Formula, Symmetry, Case, Theory, Remark, Energy relative to the Cm order with 100% unlike pairs [meV/atom]
monoclinic Li₂AgTaSeS₃, "Cc, monoclinic", -, LDA, doubtful: it includes the strain energy of another functional's geometry, 145.6
Rb4ZnCdGeSn, Cm, Cm order with 67% unlike pairs, PBEsol, -, 1.460
monoclinic CsIBr, "C2/m, monoclinic", "50% unlike-species pairs, C2/m ordering", MACE-MPA-0 (machine-learned potential), -, -35.94